formula & space group & system & method & remark & formation energy E$_f$ [eV] \\
\hline
monoclinic FeHf$_2$Si$_2$ & C2/m & neutral interstitial He atom, relative to the pure elements, supercell of 30 atoms & PBEsol & - & 2.88 \\
rhombohedral Cl$_6$K$_2$SbTl & R3 & neutral native Cl interstitial, relative to the pure elements, supercell of 30 atoms & r2SCAN & - & -0.09 \\
Sc5As4Se & I4/m & neutral Sc interstitial, 30-atom cell, from the pure elements & r2SCAN & - & 4.57 \\
rhombohedral ClF$_4$K$_5$ & R$\bar{3}$m & neutral vacant F site (site 1 of 2), relative to the pure elements, supercell of 40 atoms & SevenNet-0 (machine-learned potential) & - & 3.86 \\
tetragonal AuK$_5$O$_2$Pt & P4/mmm & neutral interstitial H atom, relative to the pure elements, supercell of 36 atoms & r2SCAN & - & -0.06 \\
monoclinic Ge$_7$S$_3$Se$_4$ & Cm & neutral interstitial H atom, relative to the pure elements, supercell of 42 atoms & MACE-MPA-0 (machine-learned potential) & - & 0.67 \\
triclinic Cd$_3$Hg$_3$S$_5$Se & P1 & neutral vacant Cd site (site 3 of 3), relative to the pure elements, supercell of 36 atoms & PET-MAD-S 1.6+D3(BJ) (machine-learned potential) & - & 3.56 \\
Sc7In & Fm-3m & neutral In-on-Sc antisite (next to 2 In and 10 Sc), 32-atom cell, Sc-rich & r2SCAN & - & 0.26 \\
tetragonal Ge$_5$La$_8$Pt & I$\bar{4}$ & neutral vacant Ge site (site 2 of 2), relative to the pure elements, supercell of 28 atoms & PBEsol & - & 2.26 \\
orthorhombic Cd$_2$HgS$_2$Te & Imm2 & neutral vacant Cd site, relative to the pure elements, supercell of 30 atoms & HSE06 & doubtful: it includes the strain energy of another functional's geometry & 3.85 \\
tetragonal Ge$_3$Ir$_4$La$_2$Ti & P$\bar{4}$m2 & neutral vacant Ir site (site 2 of 3), relative to the pure elements, supercell of 30 atoms & r2SCAN+D3(BJ) & doubtful: it includes the strain energy of another functional's geometry & 1.95 \\
trigonal MoN$_6$Ta$_5$ & P31m & neutral vacant Ta site (6-fold site), relative to the pure elements, supercell of 36 atoms & PBEsol & - & 2.17 \\
trigonal CdMg$_4$O$_8$Zn$_3$ & P3m1 & neutral vacant O site (site 2 of 8), relative to the pure elements, supercell of 48 atoms & PBEsol & - & 4.65 \\
triclinic As$_2$OS$_2$ & P1 & neutral vacant As site (site 4 of 4), relative to the pure elements, supercell of 30 atoms & LDA & doubtful: it includes the strain energy of another functional's geometry & 1.47 \\
monoclinic Mo$_9$NiSi$_6$ & C2 & neutral vacant Si site (next to 8 Mo and 2 Si), relative to the pure elements, supercell of 32 atoms & optPBE-vdW & doubtful: it includes the strain energy of another functional's geometry & 1.58 \\
tetragonal Mo$_4$Ta$_3$W & P4/mmm & neutral vacant Ta site (site 1 of 2), relative to the pure elements, supercell of 32 atoms & PET-MAD-S 1.6 (machine-learned potential) & - & 5.27 \\
rhombohedral CaSSeY & R3m & neutral Ca-on-Y antisite defect, relative to the pure elements, supercell of 28 atoms & r2SCAN & - & -0.42 \\
MgCd2Zn3Se6 & Cm & neutral Zn vacancy (site 3 of 3), 36-atom cell, from the pure elements & r2SCAN & - & 3.88 \\
orthorhombic Ag$_3$NbSe$_2$Te$_2$ & Cmm2 & neutral native Nb interstitial, relative to the pure elements, supercell of 32 atoms & PBEsol & - & 1.35 \\
monoclinic Cd$_3$S$_2$Te$_6$Zn$_5$ & Cm & neutral interstitial O atom, relative to the pure elements, supercell of 32 atoms & HSE06 & doubtful: it includes the strain energy of another functional's geometry & -0.48 \\
tetragonal Ag$_5$Cu & P4/mmm & neutral native Ag interstitial, Cu-rich environment, 24 atoms per supercell & HSE06 & doubtful: it includes the strain energy of another functional's geometry & 2.44 \\
triclinic C$_6$Ta$_2$WZr$_3$ & P1 & neutral vacant Zr site (site 2 of 3), relative to the pure elements, supercell of 36 atoms & WC & doubtful: it includes the strain energy of another functional's geometry & 6.18 \\
Ti7Nb3Ga3Sb3 & P-62m & neutral Ga-on-Sb antisite, 32-atom cell, from the pure elements & HSE06 & doubtful: it includes the strain energy of another functional's geometry & 0.25 \\
orthorhombic ordered Ge$_{0.0625}$Si$_{0.9375}$ & Pmm2 & neutral vacant Si site (site 10 of 11), Ge-rich environment, 32 atoms per supercell & LDA & doubtful: it includes the strain energy of another functional's geometry & 3.49 \\